Simulation summary

Compound & Space group & System & Method & Computed energy gap [eV] & measured \\
\hline
chalcopyrite AgGaS2 & I-42d & -1.5% biaxial strain in the (110) plane & DD-r2SCANH & 2.65 & unstrained AgGaS2 (chalcopyrite, I-42d): band gap = 2.73 eV (300 K) \\
Sn2Si3Ge3 & Cm & - & HSE06 hybrid DFT & 0.69 & - \\
rhombohedral Cs$_2$SnHgBr$_6$ & R$\bar{3}$ & +3.6% biaxial strain in the (0001) plane, other dimensions held & mTASK & 0.79 & - \\
cubic ordered Rb$_{0.5}$K$_{0.5}$Br & Fm$\bar{3}$m & - & HSE06 hybrid DFT & 5.08 & - \\